Computed values

[r²SCAN+rVV10 with HSE06 band edges] Au(111) [Fm-3m]/ZnSiO3(100) [C2/c] interface (remark: this method failed a lab check: a barrier's change between two metals on one substrate): φ_Bn = 3.00 eV, φ_Bp = 2.55 eV
[r²SCAN+rVV10 with HSE06 band edges] Tl(0001) [P63/mmc]/Hf2N2S(0001) [P-3m1] interface (remark: this method failed a lab check: a barrier's change between two metals on one substrate): φ_Bn = -0.0926 eV, φ_Bp = 1.84 eV
[r²SCAN+rVV10 with HSE06 band edges] NbP(001) [I41md]/CaIn2P2(0001) [P63/mmc] interface (remark: this method failed a lab check: a barrier's change between two metals on one substrate): φ_Bn = 1.03 eV, φ_Bp = 0.115 eV
[r²SCAN with hybrid band edges] amorphous Sc2Si2O7 on 4H-SiC (remark: a learned potential made the glass; this method failed a lab check: barrier for electrons): electron injection barrier = 1.48 eV
[r²SCAN with HSE06 band edges] K in contact with Si(001): φ_Bn = 0.608 eV, φ_Bp = 0.511 eV; vs observed: K on Si: Schottky barrier for electrons = 0.73 eV ((111) face, 80 K, n-type Si, polycrystalline metal, UHV cleaved, C-V)
[r²SCAN with HSE06 band edges] Cr in contact with BP(110) (remark: this method failed a lab check: a barrier's change between two contacts on one III–V crystal; this method failed a lab check: a barrier's change between two nitrides or other such compounds on Si or Ge): φ_Bn = 0.980 eV, φ_Bp = 0.967 eV
[r²SCAN+rVV10 with HSE06 band edges] TiRe(110) [Pm-3m]/AgInSe2(101) [I-42d] interface, coincidence cell 2 (remark: this method failed a lab check: a barrier's change between two metals on one substrate): φ_Bn = -0.216 eV, φ_Bp = 1.10 eV
[r²SCAN with HSE06 band edges] HfSi2 on Ge(110): φ_Bn = 0.463 eV, φ_Bp = 0.189 eV
[r²SCAN+rVV10 with HSE06 band edges] Cu(100) [Fm-3m]/CaWO4(101) [I41/a] interface, coincidence cell 3 (remark: this method failed a lab check: a barrier's change between two metals on one substrate): φ_Bn = 1.71 eV, φ_Bp = 3.87 eV
[r²SCAN+rVV10 with HSE06 band edges] W(110) [Im-3m]/La2O3(110) [Ia-3] interface (remark: this method failed a lab check: a barrier's change between two metals on one substrate): φ_Bn = 1.11 eV, φ_Bp = 3.80 eV
[r²SCAN with hybrid band edges] amorphous Ta0.8Al0.2O2.3 on GaN (remark: a learned potential made the glass; this method failed a lab check: barrier for electrons): electron injection barrier = 1.44 eV
[r²SCAN+rVV10 with HSE06 band edges] NbN(100) [Fm-3m]/Ge2Sb2Te5(0001) [P-3m1] interface (remark: this method failed a lab check: a barrier's change between two metals on one substrate): φ_Bn = -0.234 eV, φ_Bp = 0.567 eV
[r²SCAN+rVV10 with HSE06 band edges] ZnTiO3(0001)–Pt(001) interface: φ_Bn = 2.69 eV
[r²SCAN with HSE06 band edges] Ti2AlC on AlGaSb2(110) (remark: this method failed a lab check: a barrier's change between two contacts on one III–V crystal; this method failed a lab check: a barrier's change between two nitrides or other such compounds on Si or Ge): φ_Bn = 0.212 eV, φ_Bp = 0.636 eV
[r²SCAN with HSE06 band edges] Y3Si5 in contact with BeTe(110) (remark: this method failed a lab check: a barrier's change between two contacts on one III–V crystal; this method failed a lab check: a barrier's change between two nitrides or other such compounds on Si or Ge): φ_Bn = 1.86 eV, φ_Bp = 0.549 eV
[r²SCAN+rVV10 with HSE06 band edges] NbN(10-12) [P-6m2]/Cu3TaTe4(100) [P-43m] interface (remark: this method failed a lab check: a barrier's change between two metals on one substrate): φ_Bn = 0.502 eV, φ_Bp = 1.13 eV
[r²SCAN with HSE06 band edges] IrSi on InAlAs2(001) (remark: this method failed a lab check: a barrier's change between two contacts on one III–V crystal; this method failed a lab check: a barrier's change between two nitrides or other such compounds on Si or Ge): φ_Bn = 0.523 eV, φ_Bp = 0.837 eV
[r²SCAN+rVV10 with HSE06 band edges] Ta2Se(001) [P4/nmm]/La2O2Te(101) [I4/mmm] interface (remark: this method failed a lab check: a barrier's change between two metals on one substrate): φ_Bn = 2.49 eV, φ_Bp = 0.128 eV
[r²SCAN+rVV10 with HSE06 band edges] YSb(100) [Fm-3m]/HfSiO4(110) [I41/amd] interface (remark: this method failed a lab check: a barrier's change between two metals on one substrate): φ_Bn = 2.16 eV, φ_Bp = 5.13 eV
[r²SCAN+rVV10 with HSE06 band edges] Fm-3m Cu(110) on P-3m1 MgCl2(0001) (remark: this method failed a lab check: a barrier's change between two metals on one substrate): φ_Bn = 1.69 eV, φ_Bp = 5.32 eV
[r²SCAN+rVV10 with HSE06 band edges] Hf5Si3(10-11) [P63/mcm]/AgGaTe2(101) [I-42d] interface (remark: this method failed a lab check: a barrier's change between two metals on one substrate): φ_Bn = 0.510 eV, φ_Bp = 0.548 eV
[r²SCAN+rVV10 with HSE06 band edges] Im-3m W(111) on R-3 Te4O9(0001) (remark: this method failed a lab check: a barrier's change between two metals on one substrate): φ_Bn = 1.23 eV, φ_Bp = 2.39 eV
[r²SCAN+rVV10 with HSE06 band edges] monolayer SnO on HfSiS (remark: this method failed a lab check: a barrier's change between two contacts, against spectra): φ_Bn = 2.49 eV, φ_Bp = 1.50 eV
[r²SCAN+rVV10 with HSE06 band edges] Zr(10-10) [P63/mmc]/HfO2(001) [P42/nmc] interface (remark: this method failed a lab check: a barrier's change between two metals on one substrate): φ_Bn = 1.47 eV, φ_Bp = 4.83 eV